Ti7P2S2 (space group Imm2, No. 44) was studied in DFT-r2SCAN, where its bare plasma frequency ωpl equals 2.26 eV, its RMS Fermi velocity equals 2.38 ×10⁵ m/s, its product of electrical resistivity ρ and carrier mean free path λ equals 24.1 ×10⁻¹⁶ Ω m², its ħω_p,min equals 1.76 eV, its plasma frequency along the direction where it is highest equals 2.50 eV and its resistivity × MFP along the best axis equals 20.3 ×10⁻¹⁶ Ω m².

Within DFT-r2SCAN, Li2PaCoH8 (space group P2/m) is found to have a bare plasma frequency ωpl of 1.57 eV, an RMS Fermi velocity of 2.00 ×10⁵ m/s, a product of electrical resistivity ρ and carrier mean free path λ of 46.2 ×10⁻¹⁶ Ω m², a ħω_p,min of 1.15 eV, a plasma frequency along the direction where it is highest of 2.16 eV and a resistivity × MFP along the best axis of 28.6 ×10⁻¹⁶ Ω m².